crystal & symmetry & system & theory & result \\
\hline
MgCdPt2In2 & P-4m2 & -1% biaxial strain in the (001) plane & PET-OMAD-S (machine-learned potential) & energy relative to the unstrained cell 1.230 meV/atom; mean in-plane stress, positive in tension -0.927 GPa \\
tetragonal rutile SnO$_2$ & - & +3.6% [001] uniaxial strain & r2SCAN meta-GGA & energy relative to the unstrained cell 14.69 meV/atom; uniaxial stress, positive in tension 10.74 GPa \\
ordered In$_{0.8}$Ga$_{0.2}$Sb & Imm2, orthorhombic & biaxially strained by +2.4% in the (001) plane & DFT-LDA & energy relative to the unstrained cell 7.273 meV/atom; mean in-plane stress, positive in tension 1.481 GPa \\
Ca4Si2Se7S & Pm & -0.8% biaxial strain in the (100) plane & vdW-DF & energy relative to the unstrained cell 0.640 meV/atom; mean in-plane stress, positive in tension -0.485 GPa \\
La6IrO12 & R-3 & +1.6% uniaxial strain along [0001] & MACE-MPA-0+D3(BJ) (machine-learned potential) & energy relative to the unstrained cell 1.685 meV/atom; uniaxial stress, positive in tension 2.083 GPa \\
SnPb$_2$SSe$_2$ & P$\bar{3}$m1, trigonal & biaxially strained by +1% in the (10$\bar{1}$0) plane & vdW-DF2 & energy relative to the unstrained cell 1.524 meV/atom; mean in-plane stress, positive in tension 0.777 GPa \\
In4P2AsSb & P3m1 & -3% biaxial strain in the (0001) plane, other dimensions held & GGA-PBEsol & energy relative to the unstrained cell 22.70 meV/atom; mean in-plane stress, positive in tension -4.565 GPa \\
gallium selenide (Ga$_2$Se$_3$) & I4$_1$md, tetragonal & biaxially strained by +1.2% in the (001) plane & r2SCAN meta-GGA & energy relative to the unstrained cell 1.928 meV/atom; mean in-plane stress, positive in tension 0.894 GPa \\